rev-vdW-DF2 predicts that Mo in place of one Si atom in the top plane of the Si-terminated hexagonal MoSi2(10-11) surface has a height of Mo above the clean surface's top atoms of -0.06 Å, a displacement of Mo from the lattice site of 0.21 Å, a distance from Mo to the nearest Si of 2.46 Å, a distance from Mo to the nearest Mo of 2.48 Å, a Bader charge of Mo of 0.23 e and a largest displacement of a host atom of 0.30 Å.
HSE06+D3(BJ)//r2SCAN+rVV10 predicts that an adsorbed Rh monomer on clean α-Al2O3(0001) (without surface reaction) (remark: the same calculation in r2SCAN+rVV10 missed its lab check) has a binding energy against the free atom (positive if bound) of 1.91 eV.
optB88-vdW//rev-vdW-DF2 predicts that the dissociation step *NH2NH → *NH2 + *NH on the (0001) facet of Ru (remark: not checked against measurements) has a reaction energy (each species adsorbed separately) of -1.61 eV.
harmonic transition-state theory on RPBE//rev-vdW-DF2 predicts that the reaction Ta(NH2)F4* → TaF4* + NH2* on N-terminated ε-TaN(10-11) (remark: an earlier saddle may be higher) has a log10 of the forward rate constant in s⁻¹ (200 °C) of 6.1, a log10 of the forward rate constant in s⁻¹ (300 °C) of 7.4, a log10 of the forward rate constant in s⁻¹ (400 °C) of 8.4 and a log10 of the backward rate constant in s⁻¹ (300 °C, per site at unit coverages) of 2.5.
RPBE-D3//r2SCAN+rVV10 gives atomic I adsorbed on α-cristobalite SiO2(101) with 4.9 single silanols per nm² (areal density of adsorbates: 0.61 nm⁻²) (remark: the same calculation in r2SCAN+rVV10 missed its lab check) an adsorption energy (negative if bound) of -0.29 eV and an adsorption energy (against half a free I2 molecule) of 0.70 eV.
transition-state theory on ωB97M-V//r2SCAN+rVV10 with a CCSD(T) cluster correction predicts that the reaction Cl* + H* → HCl(g) (recombinative desorption) at the two atoms of one dimer (Si-Cl and Si-H) on Si(001)-2×1, otherwise covered with H, at −3.0% in-plane strain (2.22 nm² surface cell) (remark: r2SCAN+rVV10 missed its lab check on barriers; the products lie above the transition state; the saddle may be that of another motion) has a log10 of the rate constant of crossing the barrier in s⁻¹ (400 °C) of -6.2, a log10 of the rate constant of crossing the barrier in s⁻¹ (600 °C) of -1.4, a log10 of the rate constant of crossing the barrier in s⁻¹ (800 °C) of 1.7 and a log10 of the rate constant of crossing the barrier in s⁻¹ (1000 °C) of 3.7.
RPBE on r2SCAN geometries gives an Al interstitial in WN (No. 221) (remark: not checked against measurements) a solution energy (against bulk Al) of -1.28 eV.
ωB97M-V//ωB97X-D3(BJ) gives gaseous Ru(OMe)3 (name: trimethoxoruthenium) (remark: not checked against measurements; far from the other functionals) a vertical ionization energy of 8.08 eV.
LAK on r2SCAN geometries gives an O atom (bonded to 4 Zn; 2.49 Å from the defect) at an O vacancy holding two H (charge +2; as one H on metal and a hydroxyl; the missing O was bonded to 1 In and 3 Zn; nearest metals Zn at 2.0 Å, Zn at 2.0 Å, In at 2.1 Å, Zn at 2.4 Å and Zn at 3.6 Å) in non-crystalline In–Ga–Zn oxide with [In]:[Ga]:[Zn] = 1:1:2 (remark: such values missed their lab check; a learned potential made the glass) a quadrupole coupling C_Q of ¹⁷O of 1.60 MHz.
HSE06-D3(BJ)//r2SCAN+rVV10 gives the reaction Zr(hfac)4* → Zr(hfac)4(g) at the added Zr atom (originally bonded to 6 F) on β-ZrF4(100) with one added ZrF4 unit (1.54 nm² cell) (remark: not checked against measurements; a state may be metastable; crowded by its periodic images) a desorption energy of the etch product of 1.36 eV.
scalar-relativistic MP2 predicts that an isolated pair of neutral Zr and Cs atoms (lowest electronic state found, spin-unrestricted) (remark: unlike r2SCAN's) has a net number of unpaired spins (1.3 Å apart) of 1, a net number of unpaired spins (1.4 Å apart) of 3, a net number of unpaired spins (1.5 Å apart) of 3, a net number of unpaired spins (1.6 Å apart) of 3 and a net number of unpaired spins (2.8 Å apart) of 3.
HSE06 predicts that a La vacancy in A-type La2O3 (charge 0, spin 1/2, about C1 symmetry, nucleus: La with 7 O at 2.27 to 2.93 Å, 4.74 Å from the atom with the most spin) (remark: a lower, rearranged state exists; the state is in doubt; the isotropic part lacks core polarization) has an isotropic ¹³⁹La hyperfine coupling a of 2.49 MHz and an axial ¹³⁹La hyperfine coupling b (A∥ = a + 2b) of 0.50 MHz.
r2SCAN+rVV10 predicts that one CO2 molecule in hydrogenated amorphous silicon, with 10% H (modelled as H12Si108) (at one cell's lowest site, centred 2.16 Å from the nearest atom of the undisturbed glass, closest contact C to H 2.29 Å, at rest) (remark: a learned potential made the glass; for the intact gas, which may also react with the glass) has a harmonic wavenumber of the guest with the glass held still (highest mode) of 2390 cm-1, a harmonic wavenumber of the guest with the glass held still (2nd highest mode) of 1350 cm-1, a harmonic wavenumber of the guest with the glass held still (3rd highest mode) of 600 cm-1, a harmonic wavenumber of the guest with the glass held still (4th highest mode) of 570 cm-1, a harmonic wavenumber of the guest with the glass held still (5th highest mode) of 170 cm-1 and a harmonic wavenumber of the guest with the glass held still (6th highest mode) of 160 cm-1.
r2SCAN ΔSCF on r2SCAN+rVV10 geometries predicts that a surface Hf atom (bonded to 3 O and 4 F, and to O of the adsorbate; 2.2 Å below the adsorbate-free surface's top heavy atom) beside intact adsorbed Mo(CO)6 on monoclinic HfO2(-111) fluorinated to 18.3 F atoms/nm² (adsorbed at an areal density of 0.76/nm²) (remark: its lab check passed, but had no case like this; the surface is metastable, as it has a lower form; a bond of the surface opens; less sure for a transition metal in a compound) has an initial-state part of the Hf 4f7/2 shift (relative to the substrate's own line) of 0.82 eV.
ωB97M-V/SMD//B3LYP-D4 gives the aqueous cleavage of the B-O bond of [B(OH)3-OSiH3]⁻ (a cluster model of borosilicate glass) by water (3 further explicit waters, in pure water, dissociative path) (remark: this method missed its lab check) an electronic energy of the reactant complex relative to the separated reactants of -47.7 kJ/mol, an electronic energy of the first transition state relative to the separated reactants (B-O breaks) of -6.2 kJ/mol, an electronic energy of the intermediate relative to the separated reactants (with the bond broken and nothing in its place) of -37.0 kJ/mol, an electronic energy of the second transition state relative to the separated reactants (B-O forms) of -5.5 kJ/mol and an electronic energy of the product complex relative to the separated reactants of -30.1 kJ/mol.
PBEsol + Boltzmann transport with a constant mean free path predicts that NiAs-type CuSn (P63/mmc) (r2SCAN structure) (remark: not checked against measurements) has a transverse orbital magnetoresistance Δρ/ρ (averaged over three axes, with field times mean free path at 100 T nm) of 1.1 %, a transverse orbital magnetoresistance Δρ/ρ (averaged over three axes, with field times mean free path at 1000 T nm) of 31 %, a longitudinal orbital magnetoresistance Δρ/ρ (averaged over three axes, with field times mean free path at 100 T nm) of 0.62 % and a longitudinal orbital magnetoresistance Δρ/ρ (averaged over three axes, with field times mean free path at 1000 T nm) of 15 %.